Simulation summary

With r2SCAN, we obtain for Lu₂MnPd₂ (space group P4/mbm) a formation enthalpy of -0.70 eV/atom.